compound  space group  system  theory  remark  result
SbSeCl  No. 166  two-dimensional crystal, layer count 1  DFT-LDA  doubtful  ionization potential 6.75 eV
Nb3TiC2Ge2  P3m1  neutral Ti interstitial, 32-atom cell  r2SCAN+SOC  -  density of states within about 0.4 eV of the Fermi energy 0.420 states/eV per atom